DFT results

crystal & space group & system & theory & remark & classical (Franck-Condon) emission energy for radiative electron capture at charge +3 [eV] & vertical photoionisation energy for electron release from charge state +2 [eV] \\
\hline
monoclinic HfO2 & P21/c & interstitial Mo, net spin 1 μB at charge +3 and 2 μB at charge +2, in a metastable form at charge +2 & HSE06 & a lower electronic state was found; such energies were too low in their lab check & 1.16 & 4.04 \\